## Ge7Si (space group R3m), neutral germanium-on-silicon antisite, supercell of 32 atoms, under silicon-rich conditions
DFT-LDA results
remark: doubtful: it includes the strain energy of another functional's geometry
ΔEf: -0.15 eV

## SnGeSe2 (space group Pmn21), As substituting for Se (next to 3 Ge), 1 in 16
DFT-LDA results
theoretical widest band gap in the vicinity of the Fermi level: 0.388 eV
theoretical highest occupied to lowest unoccupied eigenvalue gap: 0.000 eV

## W2Se3Te (space group P3m1), V substituting for W (next to 6 Se), 12.5% V
r2SCAN+rVV10 results
theoretical widest band gap in the vicinity of the Fermi level: 0.752 eV
theoretical highest occupied to lowest unoccupied eigenvalue gap: 0.000 eV

## PtCuAl3 (space group P3m1)
GGA-PBEsol results
volume: 15.3 Å³/atom

## MgPbO2(100) surface (space group P4/nmm), film thickness 6.4 Å
PBEsol+D3(BJ) results
VBM depth below vacuum: 5.41 eV

## MgZnAl4O8 (space group F-43m)
r2SCAN+D3(BJ)-ATM results
GH: 109.1 GPa
Young's modulus E in the Hill approximation: 278.9 GPa
frequency of the highest optical mode at Γ in the computed cell: 782.0 cm⁻¹
excess enthalpy over a mechanical mixture of Fd-3m MgAl2O4 and Fd-3m ZnAl2O4: -1.397 meV/atom
Poisson's ratio (Hill): 0.279
longitudinal acoustic velocity (polycrystalline average): 9.284 km s⁻¹

## CsCl-type MgPd (space group Pm-3m)
WC results
remark: doubtful
average Fermi velocity: 7.906 10⁵ m/s

## Al
GGA-PBEsol results
N(E) within ~0.2 eV of EF: 0.392 states/eV per atom
average Fermi velocity: 14.90 10⁵ m/s

## Cd4HgTe5(100) surface (space group Imm2), film thickness 6.9 Å
r²SCAN results
electron affinity (EA): 3.65 eV

## GaAlSb2 (space group R3m), (11-20) surface, 10.9 Å film
GGA-PBE results
remark: doubtful: it includes the strain energy of another functional's geometry
E_surf: 0.54 J/m²

## MgZn2O3 (space group Cm), neutral vacancy on the magnesium sublattice (site 2 of 2), relative to the pure elements, supercell of 36 atoms
MACE-MPA-0+D3(BJ) (machine-learned potential) results
ΔEf: 7.00 eV

## TiMoS4 (space group P-6m2), neutral vacancy on the sulfur sublattice (next to 3 Ti), 24-atom supercell
r2SCAN+D3(BJ) results
mean outward NN displacement Δr around the defect: 0.239 Å
maximum atomic displacement in the host lattice: 0.681 Å

## SnSb2Te4 (space group R-3m), nanosheet, 2 layers thick
rev-vdW-DF2 results
electron affinity (EA): 4.51 eV

## Zr3S4Se2 (space group C2/m), sheet, 1 layer
PBE0@PBE results
theoretical band gap: 2.26 eV

## WMoO6 (space group Pm), nanosheet, 2 layers thick
GGA-PBE results
remark: doubtful
VBM depth below vacuum: 8.69 eV

## Ga4Al2P5As (space group Cm)
SevenNet-0 (machine-learned potential) results
GH: 31.16 GPa
Young's modulus E in the Hill approximation: 82.01 GPa
Poisson's ratio (Hill): 0.316
hardness (Vickers, empirical estimate): 4.705 GPa